Calculated properties

[r²SCAN] CaPb2S3 in P-3m1, on the lattice of CaSn2S3: VRH shear modulus G = 36.92 GPa, E_Hill = 94.53 GPa, C11 = 116.0 GPa, C12 = 39.74 GPa, C13 = 56.96 GPa
[PET-OMat-S (machine-learned potential)] CoPtAs in F-43m, with the lattice vectors of CoNiAs: VRH shear modulus G = 52.57 GPa, E_Hill = 150.1 GPa, C11 = 406.4 GPa, C12 = 317.6 GPa, C44 = 58.86 GPa, ν_H = 0.428
[MACE-MPA-0 (machine-learned potential)] Ru3IrCo3 in R3m: VRH shear modulus G = 152.3 GPa, E_Hill = 384.3 GPa, C11 = 533.1 GPa, C12 = 186.6 GPa, C13 = 132.2 GPa, C33 = 462.7 GPa
[SevenNet-l3i5 (machine-learned potential)] Mn3Pd11 in C2/m: VRH shear modulus G = 55.74 GPa, E_Hill = 144.1 GPa, ν_H = 0.293, longitudinal wave speed c_L in a polycrystal = 4.238 km/s, polycrystalline transverse sound velocity = 2.294 km/s, θ_D^el = 309.4 K
[PET-OMat-S (machine-learned potential)] Mo6Ru7 in R-3m: VRH shear modulus G = 81.62 GPa, E_Hill = 221.8 GPa, C11 = 395.3 GPa, C12 = 203.2 GPa, C13 = 185.3 GPa, C33 = 422.6 GPa
[PET-OMAD-S (machine-learned potential)] BaZnPbGa2 in Imm2: VRH shear modulus G = 19.46 GPa, E_Hill = 51.03 GPa, ν_H = 0.311, longitudinal wave speed c_L in a polycrystal = 3.077 km/s, polycrystalline transverse sound velocity = 1.612 km/s, θ_D^el = 185.2 K
[r2SCAN+D3(BJ)] SrAl2SnO6 in P-3m1: VRH shear modulus G = 58.52 GPa, E_Hill = 156.5 GPa, C11 = 189.6 GPa, C12 = 110.8 GPa, C13 = 155.4 GPa
[EAM (force field)] FeAu5 in Cmmm (remark: not the ground state): VRH shear modulus G = 39.92 GPa, E_Hill = 111.4 GPa, ν_H = 0.396, longitudinal wave speed c_L in a polycrystal = 3.578 km/s, polycrystalline transverse sound velocity = 1.488 km/s, θ_D^el = 199.0 K
[SevenNet-0 (machine-learned potential)] MoIr3 in I4/mmm: VRH shear modulus G = 88.86 GPa, E_Hill = 243.7 GPa, C11 = 384.8 GPa, C12 = 287.3 GPa, C13 = 281.2 GPa, C33 = 368.7 GPa
[rVV10] C17H15NS4 in P1 (remark: doubtful: the cell isn't fully relaxed): VRH shear modulus G = 4.96 GPa, E_Hill = 13.01 GPa, ν_H = 0.312
[PET-OMat-S (machine-learned potential)] HfNbSiGe in P21/m: VRH shear modulus G = 71.95 GPa, E_Hill = 185.8 GPa, ν_H = 0.291, longitudinal wave speed c_L in a polycrystal = 5.188 km/s, polycrystalline transverse sound velocity = 2.817 km/s, θ_D^el = 363.6 K
[SevenNet-l3i5 (machine-learned potential)] Au4Co3IrTe8 in R-3m: VRH shear modulus G = 12.97 GPa, E_Hill = 36.81 GPa, C11 = 74.38 GPa, C12 = 54.89 GPa, C13 = 72.06 GPa, C33 = 232.8 GPa
[GGA-PBEsol] FrTlMnF5 in Pmmm: VRH shear modulus G = 10.78 GPa, E_Hill = 28.22 GPa, maximum zone-centre phonon frequency ω_max of the modelled cell = 546.0 cm⁻¹, largest local magnetic moment (spin contribution) = 3.279 μB, ν_H = 0.309, longitudinal wave speed c_L in a polycrystal = 2.571 km/s
[MACE-MPA-0 (machine-learned potential)] PdPt4Ni3 in I4/mmm: VRH shear modulus G = 74.51 GPa, E_Hill = 200.4 GPa, C11 = 290.4 GPa, C12 = 191.2 GPa, C13 = 180.3 GPa, C33 = 261.9 GPa
[SevenNet-l3i5 (machine-learned potential)] MgCd2Sn2S5 in R-3m: VRH shear modulus G = 22.81 GPa, E_Hill = 61.34 GPa, C11 = 90.87 GPa, C12 = 49.70 GPa, C13 = 52.38 GPa, C33 = 103.4 GPa
[MACE-MPA-0 (machine-learned potential)] KNa2PO4 in I-42m: VRH shear modulus G = 22.68 GPa, E_Hill = 58.15 GPa, C11 = 103.5 GPa, C12 = 17.60 GPa, C13 = 35.66 GPa, C33 = 42.97 GPa
[SevenNet-0 (machine-learned potential)] HfMgTi2Sb2 in I4mm: VRH shear modulus G = 6.44 GPa, E_Hill = 18.77 GPa, C11 = 80.37 GPa, C12 = 55.87 GPa, C13 = 72.88 GPa, C33 = 127.2 GPa
[SevenNet-0 (machine-learned potential)] Ba3Sc2HfO9 in P-3m1: VRH shear modulus G = 61.62 GPa, E_Hill = 158.3 GPa, C11 = 200.4 GPa, C12 = 78.62 GPa, C13 = 87.15 GPa, C33 = 195.6 GPa
[PET-OMAD-S (machine-learned potential)] TaTcIrAl in P42/mmc: VRH shear modulus G = 126.1 GPa, E_Hill = 323.4 GPa, C11 = 410.1 GPa, C12 = 158.6 GPa, C13 = 166.5 GPa, C33 = 424.9 GPa
[SevenNet-l3i5 (machine-learned potential)] CaFeIrGe2 in I-4m2: VRH shear modulus G = 36.95 GPa, E_Hill = 97.42 GPa, C11 = 137.2 GPa, C12 = 59.10 GPa, C13 = 68.47 GPa, C33 = 138.3 GPa
[PET-MAD-S 1.6 (machine-learned potential)] BiSbO4 (bismuth antimonate) in I41/amd: VRH shear modulus G = 35.57 GPa, E_Hill = 96.26 GPa, C11 = 193.1 GPa, C12 = 48.04 GPa, C13 = 75.52 GPa, C33 = 202.6 GPa
[PET-OMat-S (machine-learned potential)] In3Al2Sb4As in Imm2: VRH shear modulus G = 22.77 GPa, E_Hill = 58.17 GPa, ν_H = 0.277, empirically estimated Vickers hardness = 3.438 GPa, longitudinal wave speed c_L in a polycrystal = 3.873 km/s, polycrystalline transverse sound velocity = 2.150 km/s
[PET-OMat-S (machine-learned potential)] Pt5NiCu4 in P4/mmm: VRH shear modulus G = 64.63 GPa, E_Hill = 174.1 GPa, C11 = 305.2 GPa, C12 = 124.8 GPa, C13 = 160.1 GPa, C33 = 218.8 GPa
[PET-OMat-S (machine-learned potential)] CoPt4Cu3 in P3m1: VRH shear modulus G = 73.26 GPa, E_Hill = 195.1 GPa, C11 = 332.8 GPa, C12 = 145.6 GPa, C13 = 120.8 GPa, C33 = 301.3 GPa